* Sn₂Pb₃S₂Se₃ (#166), (112̄0) face, 8.6 Å film: SevenNet-0 (machine-learned potential) surface energy 0.16 J/m²
* Zn₃GeO₄ (#160), (112̄0) face, 5.1 Å film: PBEsol+D3(BJ) (remark: doubtful: it includes the strain energy of another functional's geometry) surface energy 1.02 J/m²